SrHfF₆ in R-3m / r2SCAN / static dielectric constant κ: 25.4
InGaV2O8 in C2/m / LDA / heat of formation: -2.39 eV per atom
InAl₄SbAs₄ in Imm2, biaxially strained by +1.5% in the (001) plane, cell otherwise fixed / sX-LDA / calculated bandgap: 1.13 eV
LaAgCuGa₃ in P-6m2 / r2SCAN / intrinsic resistivity at 300 K: 19.9 micro-ohm cm
BaMn₂Bi₂ in P-3m1 / r2SCAN (remark: not the ground state) / magnetic moment: 1.98 μ_B/atom
Mg3HgZn2Te6 in P3m1 / HSE06 / calculated bandgap: 1.52 eV
K₂CaCl₄ in C2/m, under biaxial strain of +1% in the (010) plane / MACE-MPA-0 (machine-learned potential) / cell volume per atom: 30.3 Å³/atom
Ta₂Fe₂Ir₃Rh in Fmmm / HSE06 / lowest zone-center optical phonon frequency (negative if imaginary): 38.39 cm^-1
BeZnTe2 in R3m, +2.4% biaxial strain in the (0001) plane, other dimensions held / PBEsol+D3(BJ) / strain energy E_s: 11.03 meV/atom / half-trace of the in-plane stress tensor (compression negative): 3.111 GPa
CaCuZnAl in R3m / PET-MAD-S 1.6 (machine-learned potential) / stiffness matrix element C44: 23.56 GPa / Poisson's ratio (Hill): 0.237 / polycrystalline longitudinal sound velocity: 4.995 km/s / shear sound speed (polycrystalline): 2.934 km/s / θ_D from elastic constants: 356.6 K
HfZrSe3Te in P3m1 / rVV10 / heat of formation: -1.16 eV per atom
GaGe3C3N in Pm, on the lattice of GaSi3C3N / B3PW91 / calculated minimum direct energy gap: 4.430 eV